At the r2SCAN on HSE06 geometries level, the Ni_Hf defect in HfSiO4 [I41/amd, no. 141] (charge -1, spin 3/2, about Cs symmetry, nucleus: Si with 4 O at 1.62 Å, 2.82 Å from the atom with the most spin) (remark: the isotropic part lacks core polarization) shows a ²⁹Si isotropic hyperfine coupling constant of 5.70 MHz and an anisotropic ²⁹Si hyperfine constant b (A∥ = a + 2b) of 0.52 MHz.
At the r2SCAN+rVV10 level, a single Ag adatom on monolayer WSe2 under 1.5% of biaxial tension (remark: this method missed its lab check on metal adatoms) shows an E_ad, free-atom reference (negative for exothermic adsorption) of -0.720 eV.
At the vdW-DF2 level, acetylacetone (enol) adsorbed on bare Ag(111) (molecular adsorption, coverage 0.87 nm⁻²) (remark: the same calculation in r2SCAN+rVV10 missed its lab check) shows an energy of adsorption, negative when adsorption is favorable of -0.52 eV.
At the r2SCAN+rVV10 level, aniline adsorbed on 4H-SiC(000-1), with one H on each top C atom (molecular adsorption, coverage 1.02 nm⁻²) shows a net atoms-in-molecules (Bader) charge on the adsorbate of 0.01 e and a vacuum level shift upon adsorption of 0.27 eV.
According to rev-vdW-DF2 on r2SCAN+rVV10 geometries, one HF molecule in normal-density amorphous SiO2 generated by bond switching (at one cell's bottleneck, in a ring of 7 Si and 7 O atoms, centred 2.38 Å from the nearest atom of the undisturbed glass, closest contact H to O 1.57 Å) (remark: not checked against measurements; the glass is a bond-switching model) has an E_TS − E_gas for permeation (TS: highest point of the easiest path through the glass, gas: free-gas reference state) of -0.05 eV and an energy barrier for diffusion along the easiest path through the glass (highest point minus lowest-energy site) of 0.46 eV.
At the LAK on r2SCAN geometries level, a Zn atom (bonded to 5 O; 3.45 Å from the defect) at interstitial H (charge -1; as H on metal; nearest metals Ga at 1.5 Å, Ga at 2.6 Å, Ga at 2.8 Å, Ga at 3.4 Å and Zn at 3.4 Å) in amorphous indium gallium zinc oxide with an atomic ratio of In:Ga:Zn = 1:2:1 (remark: such values missed their lab check; a learned potential made the glass; usually not the lowest form at this charge; includes a lasting rearrangement of the glass) shows a ⁶⁷Zn NMR quadrupolar coupling parameter C_Q of 25.2 MHz.
According to r2SCAN on r2SCAN+rVV10 geometries, an O atom (bonded to C; O-C 1.15 Å) of intact adsorbed Mo(CO)6 on bare hexagonal La2O3(0001) surface (adsorption density 0.83 nm⁻²) (remark: a bond of the surface opens; a little less sure, as it converged slowly) has a Bader atomic charge q(O) in the core-hole final state, hole charge counted of -0.69 e and an adsorbate Bader electron gain in the core-hole state (overstates charge transfer) of 0.17.
According to r2SCAN, a Zn atom (bonded to 5 O; to 4 O without the defect; 2.80 Å from the defect) at an O vacancy (charge +2; the missing O was bonded to 2 In and 2 Zn; nearest metals In at 2.4 Å, In at 2.4 Å, Zn at 2.5 Å, Zn at 2.5 Å and Zn at 2.8 Å) in amorphous In-Zn mixed oxide with a molar In-to-Zn ratio of 1:2 (remark: not checked against measurements; a learned potential made the glass; includes a lasting rearrangement of the glass; without the cell's charged background, about 0.2 eV higher per unit of positive charge; with the core hole its sign may differ) has an initial-state Zn 1s core-level binding energy shift relative to the Zn average in the defect-free film of 0.11 eV and a defect-induced initial-state shift in the Zn 1s binding energy of the same atom of -0.10 eV.
According to ωB97M-V/SMD//B3LYP-D4, the fourth first-order saddle point for rupture of the Zr-O bond of the Zr(OH)3-OZr(OH)3 cluster (a model of ZrO2) by H3PO4 in aqueous solution (2 further explicit waters, etchant at 1 mol/L, a path on which the metal first binds the new group; at this point: Zr-O breaks) has a Wiberg bond order (WBO) of the zirconium–oxygen bond to the leaving group of 0.05, an IAO-derived charge of the zirconium center of 1.77 e and an IAO atomic charge on the departing O atom of -0.80 e.
According to RPBE ΔSCF on r2SCAN+rVV10 geometries, a surface W atom (bonded to 10 W, and to Ti of the adsorbate; level with the adsorbate-free surface's top heavy atom; one of 2 alike) beside the adsorbed product of the step TiCl2* → TiCl* + Cl* (earlier: TiCl4 dissociates at its bond to Cl, then the fragment gives Cl to the face) on bare (110)-oriented tungsten surface (adsorption density 0.88 nm⁻²) (remark: its lab check passed, but had no case like this; the product may have lower forms) has a W 4f7/2 BE (vs. E_F, one-point calibration to experiment) of 30.92 eV and a W 4f7/2 core-level shift with respect to the substrate line of -0.47 eV.
At the rev-vdW-DF2 on r2SCAN+rVV10 geometries level, the reaction Si-O + HCl → Si-Cl + H-O of one molecule with one Si-O bond in Si30B8O72 model of borosilicate glass with four B for every 15 Si (attack on the Si of an SiO4 unit at one 1.62 Å bond chosen for a low saddle point, leaving O shared by 2 Si with a bridging angle of 127°) (remark: not checked against measurements; the glass is a bond-switching model) shows an initial-state energy (molecule next to the bond) referenced to the free gas and the bare glass of -0.43 eV.
According to HSE06, V_Si near the interface of SiO2 on the 4H polytype of SiC, (11-20) face (depth 0.7 Å on the 4H-SiC side of interface 1, 3C+1O coordination) (remark: one site in one model; one charge is only metastable; the defect moves or rebonds away from this site; includes a wider rearrangement of the stack; its rebonding leaves an atom further out short of a bond; this method missed its lab check; includes rebonding) has a 1D configuration coordinate offset ΔQ, charge states -1/-3 of 20.4 amu^½ Å.
At the r2SCAN+rVV10 on rescaled rev-vdW-DF2 geometries level, Ga in place of one Ta atom 0.9 Å below the N-terminated ε-TaN(10-11) surface (remark: the same calculation in rev-vdW-DF2 missed its lab check on pure metals; metastable, as a structure with a displaced host atom lies lower) shows a formation energy of substitutional Ga at the Ta site relative to GaH3(g) − 3/2 H2(g) and Ta(s) of 0.93 eV and a seg. energy (ref. like site at depth 3.3 Å, negative favors this site) of -1.05 eV.
According to harmonic transition-state theory on optB88-vdW//rev-vdW-DF2, the reaction Ti(CH3)2Cp2* → Ti(CH3)2(Cp)* + (Cp)* on Si/Ti-terminated Ti5Si3(0001) (remark: the same calculation in rev-vdW-DF2 missed its lab check on barriers; the program warned about an electronic state; the path may rise further; only an estimate, as no saddle converged) has a log10 of the rate constant of the forward reaction in s⁻¹ at 200 °C of 8.6, a log10 of the rate constant of the forward reaction in s⁻¹ at 300 °C of 9.4, a log10 of the rate constant of the forward reaction in s⁻¹ at 400 °C of 9.9, a log₁₀(k_−1/s⁻¹), reverse step, per site with θ = 1 for each reacting adsorbate, T = 300 °C of -11.0 and a log10 of the reactive sticking probability at 300 °C of 0.0.
At the LAK on r2SCAN geometries level, an O atom (bonded to 3 In and 1 Zn at 2.07 to 2.22 Å) in amorphous indium gallium zinc oxide with an atomic ratio of In:Ga:Zn = 3:1:1 (pristine structure from quench run 5) (remark: such values missed their lab check; a learned potential made the glass) shows a C_Q(¹⁷O) of 0.85 MHz.
At the LDA level, a bilayer of SnSSe (S-Sn-Se from the bottom) on SnSe2 midway between AbC AbC and AbC BcA stacking (sites lettered from the bottom, anions in capitals, strained to a common lattice) (remark: not checked against measurements) shows an E_rel (reference: AbC AbC stacking) of 43.62 meV per unit cell, an interlayer separation measured between the facing planes of atoms of 2.940 Å and an electrostatic potential of the top vacuum region relative to the bottom one of 194.0 mV.
According to rev-vdW-DF2, the band of the Ga-O stretch of OH bonded to Ga (mixed with the torsion of OH bonded to Ga; 10 modes per cell) on GaN(0001), with OH on three in four of the top Ga atoms and H2O on the rest (1.0 nm² cell) (remark: not checked against measurements; the slab has an unscreened polarization field) has an IR intensity per cell with the field normal to the surface of 130 km/mol.
According to RPBE, a threefold-coordinated Ge atom with one dangling bond and three Ge neighbours, near the interface between GeO2 and Ge(111) (0.9 Å into the Ge from interface 2, total charge 0, reaction: Ge• + H2 → Ge-H + H) (remark: one path at one site in one model; not checked against measurements) has a ΔE(∞), reactants and products each at infinite separation of 1.72 eV.
According to PBEsol on r2SCAN+rVV10 geometries, an unsupported 5-cation-layer (111) slab cleaved from ferroelectric o-Hf0.5Zr0.5O2 (Pca21) (polarization along c, alternating Hf and Zr planes, 2 O replaced by NH per 45 Å² cell on each surface) (remark: not checked against measurements; sensitive to the arrangement of H) has a vacuum level difference between the polar faces (positive minus negative) of -1.22 eV.
At the RPBE on r2SCAN geometries level, Sb migration by the interstitial mechanism in TaSi2 [P6222] (remark: not checked against measurements) shows an activation energy for migration in the [001] direction of 2.32 eV, a barrier to long-range 3D migration of 2.81 eV and a transition-state solution energy of Sb, highest saddle, vs. elemental bulk Sb of 8.04 eV.
According to optB88-vdW//rev-vdW-DF2, HCHO adsorbate on NiAl(100), Al-terminated (remark: the same calculation in rev-vdW-DF2 missed its lab check on binding energies) has a harmonic-oscillator adsorption free energy at 10 Pa, 200 °C of -1.50 eV, a harmonic-oscillator adsorption free energy at 10 Pa, 300 °C of -1.23 eV and a harmonic-oscillator adsorption free energy at 10 Pa, 400 °C of -0.97 eV.
According to r2SCAN+rVV10, an O atom (bonded to Ru; one of 2 alike) of intact adsorbed RuO4 on bare TiO2 anatase (101) surface (adsorption density 0.86 nm⁻²) has a r(O-Ru) of 1.67 Å and a height along the surface normal, measured from the adsorbate-free slab's topmost heavy atom of 2.9 Å.
At the binary-encounter-Bethe (BEB) theory on G0W0 levels//ωB97X-D3(BJ) level, gaseous Zr(allyl)Cl3 (name: (allyl)trichlorozirconium) (remark: not checked against measurements) shows an electron-impact TICS at 70 eV of 22.5 Å², an electron-impact TICS at 100 eV of 21.6 Å², an electron-impact TICS at 200 eV of 16.7 Å², an electron-impact TICS at 500 eV of 9.65 Å² and an electron-impact TICS at 1000 eV of 5.80 Å².
According to harmonic transition-state theory on r2SCAN+rVV10//rev-vdW-DF2, the reaction CH3OH* → CH3* + OH* on Ru(0001) precovered with 1.3 dmpd per nm² (1.59 nm² cell, dmpd: 2,4-dimethylpentadienyl) (remark: the same calculation in rev-vdW-DF2 missed its lab check on clean surfaces' barriers; a structure isn't fully relaxed) has a log10 of the rate constant of the forward reaction in s⁻¹ at 200 °C of -0.4, a log10 of the rate constant of the forward reaction in s⁻¹ at 300 °C of 2.3, a log10 of the rate constant of the forward reaction in s⁻¹ at 400 °C of 4.2, a log₁₀(k_−1/s⁻¹), reverse step, per site with θ = 1 for each reacting adsorbate, T = 300 °C of -6.2 and a log10(s_r) at 300 °C, with s_r the reactive sticking coefficient without blocking by the layer of -7.3.
At the transition-state theory on RPBE with r2SCAN+rVV10's prefactor level, a single Y adatom on Al(111) (remark: the same calculation in r2SCAN+rVV10 missed its lab check on barriers) shows a rate constant k_hop(25 °C) per path, easiest direction of 1.3e+10 s⁻¹ and a rate constant k_hop(100 °C) per path, easiest direction of 3.4e+10 s⁻¹.
At the rev-vdW-DF2 level, AlCl3* on acac-precovered Al-terminated RuAl(100) (2.5 acac per nm²) (1.61 nm² cell, acac: acetylacetonate) shows a net QTAIM charge on the adsorbate of -0.10 e, a work function change upon adsorption, ΔΦ of 0.32 eV and a highest harmonic wavenumber of the adsorbate of 473 cm⁻¹.
At the RPBE level, Sc-site Ti at the commensurate Al3Sc(111)/TiN(111) heterointerface, N-terminated on the TiN side (A = 0.87 nm² per solute, coincidence lattice of 1:4 surface meshes, azimuthal rotation 0°, TiN strained by -3.4% and -3.4%) (remark: the same calculation in r2SCAN missed its lab check; an idealized interface, with no sites tried inside the TiN; the conductor would break within itself first) shows a ΔW_sep per solute atom (Rice-Wang), solute on the Al3Sc fracture surface, negative for embrittlement of -0.19 eV.
According to HSE06 ΔSCF, an added N atom (bonded to 3 Al at 1.80 to 1.82 Å; 1.8 Å into the amorphous Al2O3 from the interface) at an O vacancy with added N (charge -1; 1.8 Å into the amorphous Al2O3 from the interface) in a stack of non-crystalline Al2O3 layer over a non-crystalline InGaZnO4 underlayer (remark: atoms' shifts narrowly missed their lab check; one small model of the interface) has a core-level N 1s binding energy (on a scale that puts the mean O 1s line of the amorphous Al2O3 at 531 eV, calibrated to one measured line of each element) of 395.53 eV.
At the r2SCAN with semicore states level, a Ga atom (bonded to 4 O at 1.81 to 1.86 Å) (the higher in coupling of 2 such) in amorphous Ga-Zn mixed oxide with a molar Ga-to-Zn ratio of 5:1 (pristine structure from quench run 5) (remark: such values missed their lab check; a learned potential made the glass) shows a ⁷¹Ga quadrupole coupling constant (C_Q) of 17.5 MHz.
According to harmonic transition-state theory on rev-vdW-DF2, the reaction Rh(acac)(cod)* → Rh(acac)* + cod* on Rh(111) precovered with 5.1 O per nm² (1.57 nm² cell, acac: acetylacetonate, cod: 1,5-cyclooctadiene) (remark: this method missed its lab check on clean surfaces' barriers; the barrier may be far too high, as the path may not begin at the reactant's lowest pose; any barrier to entering the layer is left out; only an estimate, as no saddle converged; may be too fast, as any rise to the separated fragments isn't counted) has a log10(s_r) at 300 °C, with s_r the reactive sticking coefficient without blocking by the layer of -7.1.
At the binary-encounter-Bethe (BEB) theory on G0W0 levels//ωB97X-D3(BJ) level, gaseous CuHF (name: fluorohydridocopper) (remark: not checked against measurements) shows a maximum total electron-impact ionization cross section of 5.03 Å² and an electron ionization (EI) cross-section peak energy of 115 eV.
According to r2SCAN molecular dynamics, the recoil ejection of HfF2 from the surface of amorphous HfO2 with 6.7 OH per nm², then modified (OH replaced by F: 3.3 per nm²) (kick along the outward normal to the group HfF2 as a whole with ligands that it shared with its neighbours, which has 4 Hf-O and 1 F-Hf bonds to the surface and whose Hf lies 1.91 Å below the highest atom, 1.19 nm² cell at 0 K, one trajectory after a recoil of 13.9 eV) (remark: may be off, as the trajectory didn't conserve energy well; a learned potential made the glass) has an angle of departure from the surface normal as the recoiling HfF2(OH)2 comes clear of 32 °, an E_∥ of HfF2(OH)2 as it clears the surface of 0.16 eV, an internal kinetic energy E_kin,int of HfF2(OH)2 on clearing the surface of 1.61 eV, a total kinetic energy of the slab atoms at the moment the HfF2(OH)2 comes clear of 2.45 eV and a Δr_max of the slab atoms as the ejected HfF2(OH)2 comes clear of 0.92 Å.